| Compound | System | Theory | Remark | Result |
|---|---|---|---|---|
| decomposition of adsorbed MoO₂(C₂H₄)Cl to adsorbed MoO₂Cl and adsorbed C₂H₄ on the Mo(110) surface | - | harmonic transition-state theory on optB88-vdW//rev-vdW-DF2 | the same calculation in rev-vdW-DF2 missed its lab check on barriers | log₁₀ of the forward rate constant k_f (s⁻¹) at 200 °C 5.4; log₁₀ of the forward rate constant k_f (s⁻¹) at 300 °C 6.8; log₁₀ of the forward rate constant k_f (s⁻¹) at 400 °C 7.9; log10(k_rev/s⁻¹) at 300 °C, per site at unit coverages 4.3 |
| reaction Ru(PhEt)(chd)* → Ru(cyclo[CH2CHCHCHCHCH])(PhEt)* + H* on Ru(0001) precovered with 10.1 H per nm² | 1.59 nm² cell, PhEt: ethylbenzene, chd: 1,3-cyclohexadiene | harmonic transition-state theory on rev-vdW-DF2 | this method missed its lab check on clean surfaces' barriers; the search may have missed a lower arrangement of the layer; may be too fast, as any rise to the separated fragments isn't counted | log₁₀ of the forward rate constant k_f (s⁻¹) at 200 °C 1.7; log₁₀ of the forward rate constant k_f (s⁻¹) at 300 °C 3.7; log₁₀ of the forward rate constant k_f (s⁻¹) at 400 °C 5.1 |